When HgTe in P3<sub>2</sub>21 is calculated with r²SCAN+rVV10, the theoretical band gap is 0.69 eV. Measurements on HgTe (zincblende, F-43m) find a band gap of 0.0 eV (298 K, zero-gap, direct).